DFT results

## BN [F-43m], +0.8% biaxial strain in the (110) plane
DD-r2SCANH results
calculated band gap: 6.5 eV
observed: unstrained BN (cubic, F-43m): band gap = 6.4 eV

## ClF5Pb2 [I4mm]
HSE06 results
calculated band gap: 3.3 eV

## AlCdLaY [F-43m], with the lattice vectors of MgLaYAl
r2SCAN results
calculated band gap: 0.0 eV

## γ-caesium lead triiodide, under uniaxial strain of -2.4% in the [100] direction
HSE06 results
calculated band gap: 3.2 eV